interstitial H near the interface of Al2O3 on In0.5Ga0.5As(110), 0.2 Å into the amorphous Al2O3 from interface 2, the lower (110) face of In0.5Ga0.5As against Al2O3, bonded to 1 As at charge +1, bonded to 1 Al + 1 Ga at charge -1; DFT (r2SCAN) (remark: one site in one model; one charge is only metastable; includes a wider rearrangement of the stack; the H stays a proton, with its electrons on the stack's own atoms; the same calculation in HSE06 missed its lab check); trap energy ET − EV for the 0/-1 transition, with respect to the In₀.₅Ga₀.₅As valence band: -0.24 eV